Computed values

Formula	Space group	System	Method	Remark	Result
(100)-oriented TiSi2-type TiGe$_2$ surface	-	slab thickness = 5.0 Å	MS2	doubtful: it includes the strain energy of another functional's geometry	surface energy 1.73 J/m2
Bi2Te2Se	R-3m	sheet, 2 layers	PBE+D3(BJ)	-	cleavage energy 0.44 J/m2
wurtzite GaN	P63mc	S substituting for N, 1 in 18	DFT (PBE)	-	lattice constant a 3.265 Å; lattice constant c 5.336 Å; mean distance from the doped site to its 4 nearest neighbours 2.302 Å; change in volume per atom 4.458 %
(010)-oriented Ba$_2$Sn surface	#62	slab thickness = 11.1 Å	DFT (r2SCAN)	doubtful: it includes the strain energy of another functional's geometry	surface energy 0.51 J/m2